GGA-PBEsol predicts that TiAg3 [I4/mmm] has a density of states within about 0.2 eV of the Fermi level of 0.793 states/eV per atom, a mean Fermi velocity of 2.957 10⁵ m/s, a spin polarisation near the Fermi level of 14.48 %, a shear modulus (Hill average) of 41.47 GPa, a Young's modulus (Hill average) of 112.4 GPa and an elastic constant C11 of 165.2 GPa.

GGA-PBEsol gives tetragonal rutile VO2 a density of states within about 0.2 eV of the Fermi level of 0.503 states/eV per atom, a spin polarisation near the Fermi level of 83.08 % and a largest spin moment on one atom of 0.801 μB.

HSE gives Ag6HgGa [No. 123] a density of states within about 0.2 eV of the Fermi level of 0.288 states/eV per atom.

GGA-PBEsol gives C15 UIr2 a density of states within about 0.2 eV of the Fermi level of 1.632 states/eV per atom, a spin polarisation near the Fermi level of 39.85 %, a shear modulus (Hill average) of 106.1 GPa, a Young's modulus (Hill average) of 280.0 GPa, an elastic constant C11 of 368.9 GPa and an elastic constant C12 of 203.3 GPa.

DFT-LDA gives Pd8In [No. 139] a density of states within about 0.2 eV of the Fermi level of 1.184 states/eV per atom.

HSEsol predicts that Cu3Se2 [No. 155] (lattice parameters set to Pd3Se2 values) has a density of states within about 0.2 eV of the Fermi level of 0.776 states/eV per atom.

GGA-PBEsol predicts that CaScZn2Ge2 [P-3m1] (on the lattice of CaScCu2Ge2) has a density of states within about 0.2 eV of the Fermi level of 0.370 states/eV per atom.

r²SCAN-L gives Fe2InSi [No. 123] a density of states within about 0.2 eV of the Fermi level of 0.832 states/eV per atom, a mean Fermi velocity of 2.644 10⁵ m/s, a spin polarisation near the Fermi level of -42.55 % and a largest spin moment on one atom of 1.056 μB.

LAK gives ZrPt7 [No. 225] a density of states within about 0.2 eV of the Fermi level of 0.940 states/eV per atom.

rVV10 predicts that NbSSe [No. 160] has a density of states within about 0.2 eV of the Fermi level of 1.014 states/eV per atom, a shear modulus (Hill average) of 22.59 GPa, a Young's modulus (Hill average) of 58.54 GPa, an elastic constant C11 of 149.8 GPa, an elastic constant C12 of 52.40 GPa and an elastic constant C13 of 12.44 GPa.

vdW-DF-cx gives Ag3SF2 [No. 71] a density of states within about 0.2 eV of the Fermi level of 0.331 states/eV per atom.

optB88-vdW gives La3Au2Sn4 [C2/m] a density of states within about 0.2 eV of the Fermi level of 0.526 states/eV per atom.

r²SCAN predicts that In4SeS [No. 38] (ε_biax = +0.5% in the (001) plane) has a density of states within about 0.2 eV of the Fermi level of 0.209 states/eV per atom, an energy relative to the unstrained cell of 0.264 meV/atom and a mean in-plane stress, positive in tension of 0.312 GPa.

v2-sregTM gives FePtGa2 [No. 123] a density of states within about 0.2 eV of the Fermi level of 0.617 states/eV per atom, a mean Fermi velocity of 3.556 10⁵ m/s, a spin polarisation near the Fermi level of -20.94 % and a largest spin moment on one atom of 1.901 μB.

DFT-LDA predicts that UIn [No. 123] has a density of states within about 0.2 eV of the Fermi level of 2.096 states/eV per atom, a mean Fermi velocity of 2.008 10⁵ m/s and a spin polarisation near the Fermi level of 33.84 %.

GAM gives Rh5CuGa4 [P4/mmm] a density of states within about 0.2 eV of the Fermi level of 0.323 states/eV per atom.

GGA-PBEsol predicts that LiCo3C [No. 221] has a density of states within about 0.2 eV of the Fermi level of 0.991 states/eV per atom, a spin polarisation near the Fermi level of -80.87 %, a shear modulus (Hill average) of 104.4 GPa, a Young's modulus (Hill average) of 267.5 GPa, an elastic constant C11 of 444.4 GPa and an elastic constant C12 of 82.95 GPa.

HSE predicts that Hg2C [No. 225] has a density of states within about 0.2 eV of the Fermi level of 0.227 states/eV per atom and a mean Fermi velocity of 6.016 10⁵ m/s.

HSE predicts that VFeGa [No. 107] has a density of states within about 0.2 eV of the Fermi level of 0.281 states/eV per atom, a mean Fermi velocity of 3.149 10⁵ m/s, a shear modulus (Hill average) of 74.11 GPa, a Young's modulus (Hill average) of 198.6 GPa, an elastic constant C11 of 370.9 GPa and an elastic constant C12 of 114.7 GPa.

GGA-PBEsol predicts that V3C2 [No. 63] has a density of states within about 0.2 eV of the Fermi level of 0.482 states/eV per atom, a shear modulus (Hill average) of 179.4 GPa, a Young's modulus (Hill average) of 447.5 GPa, a Poisson's ratio (Hill average) of 0.247, a longitudinal speed of sound in a polycrystal of 9.305 km/s and a transverse speed of sound in a polycrystal of 5.390 km/s.

DFT-LDA gives ReCr5 [No. 65] a density of states within about 0.2 eV of the Fermi level of 0.925 states/eV per atom.

rSCAN gives hcp Cd [P63/mmc] (remark: doubtful) a density of states within about 0.2 eV of the Fermi level of 0.267 states/eV per atom and a mean Fermi velocity of 12.38 10⁵ m/s.

GGA-PBEsol predicts that Y4Hf3 [No. 139] (ε_biax = +2% in the (001) plane) (remark: doubtful: the average over energy may be far from the value at the Fermi level itself, and can even change the other way) has a density of states within about 0.2 eV of the Fermi level of 1.567 states/eV per atom.

GGA-PBEsol gives BaInP [P63/mmc] (on the lattice of BaAgP) a density of states within about 0.2 eV of the Fermi level of 0.336 states/eV per atom.